compound & case & method & remark & Arrhenius Ea for molecular desorption at 400 °C [eV] & log10 of the molecular desorption rate constant in s⁻¹ at 250 °C & log10 of the molecular desorption rate constant in s⁻¹ at 400 °C & log10 of the molecular desorption rate constant in s⁻¹ at 550 °C \\
\hline
amorphous HfO2 with 6.7×10¹⁴ OH/cm² & MoCl5 adsorbed on a full inhibitor layer of trimethoxy(propyl)silane (bound by Si(nPr)(OMe)3 + H* → SiC5H13O2* + CH4O; 2.5 per nm²), 1.19 nm² supercell & transition-state theory on optB88-vdW//r2SCAN+rVV10 & not checked against measurements; one patch of a glass that a learned potential made; with estimated vibrations & 0.68 & 9.9 & 11.4 & 12.3 \\